## cobalt metal (Co) (P63/mmc, No. 194), self-supporting film (orientation (0001), thickness 1.19 nm), thickness: 6 atomic layers, adsorbate: F (ordered, top side only), coverage: 9.6 atoms/nm²
r2SCAN on rescaled PBEsol geometries results
remark: not checked against measurements
[E(slab + n F) − E(slab) − (n/2) E(F2)]/n without ZPE: -3.50 eV